Calculated properties

crystal & space group & case & theory & remark & quadrupole coupling eQVzz/h of ⁶⁷Zn [MHz] & net spin on the atom (in its Voronoi cell) [electrons] \\
\hline
InGaZnO4 & P2/m & W on In's site, Ga and Zn ordered in rows, charge +1, spin 1, on the In site with 6 O at a mean 2.19 Å, about C2h symmetry, nucleus: Zn with 4 O at 1.96 to 2.04 Å, 3.55 Å from the atom with the most spin, mean of 4 alike & PBEsol on HSE06 geometries & sensitive to the k-mesh & 7.54 & 0.003 \\
OZn & - & molybdenum replacing zinc, charge +3, spin 1/2, about Cs symmetry, nucleus: Zn with 4 O at 1.90 to 2.20 Å, 3.12 Å from the atom with the most spin, mean of 2 alike & r2SCAN on HSE06 geometries & - & 40.0 & 0.007 \\